Simulation summary

With r2SCAN+rVV10, we obtain for the reaction MoO2Br2 → MoO2Br* + Br* on clean c-TaN(100), distorted (1.54 nm² supercell) (remark: a structure isn't fully relaxed; other bonds change too; the ideal slab's distortion is peculiar to this cell) a d_TS(Mo–Br) of the bond cleaved in the reaction of 3.50 Å, a TS imaginary frequency (lower bound) of 38 cm⁻¹ and a zero-point energy correction to the transition-state energy relative to the separated reactants of 0.03 eV.